Co2VSi (space group Fm-3m) by r2SCAN → maximum local magnetic moment 1.20 Bohr magnetons, saturation magnetic polarisation J_s 0.78 T, absolute value of the spin polarization at E_F 100 %, lowest energy among non-FM spin configurations, referenced to FM 99 meV per magnetic atom
monoclinic Hf5O2 (space group C2/c, no. 15), (510)-oriented surface by r²SCAN+rVV10 → E_vac − E_F 3.94 eV
orthorhombic Ag3Ca4Zn (space group Pmm2, no. 25) by OFR2 → formation enthalpy -0.28 eV/atom
triclinic Mn5O14Si4 (space group P-1, no. 2) by r²SCAN+U → theoretical direct gap E_g^dir 0.97 eV
Hf2IrN2 (space group I4/mmm) by r2SCAN → theoretical band-gap energy 0.00 eV
tetragonal Nb3S2 (space group I4/mmm, no. 139) by r²SCAN+rVV10 → cell volume per atom 17.2 Å3/atom
Ag2CdSnSe3S (space group P1) by the study of doping limits (r²SCAN+rVV10, against HSE06's band edges) → p-type pinning level E_pin − E_VBM 0.40 eV, n-type dopability limit below the conduction-band minimum (CBM) 0.101 eV
Pt17BO36 (space group P-3m1), (0001) surface by r²SCAN+rVV10 → γ_surf 0.08 J/m²
tetragonal CuTiW (space group P4/nmm, no. 129) by r2SCAN → cell volume per atom 14.6 Å3/atom
trigonal BaCdO2 (space group P3121, no. 152) by G0W0 with spin-orbit coupling → theoretical band-gap energy 3.28 eV
monoclinic AsO4Sb (space group P21/m, no. 11) by HSE06 → theoretical band-gap energy 4.71 eV
YPtZn (space group Pnma), (101) surface by r2SCAN → E_vac − E_F 3.91 eV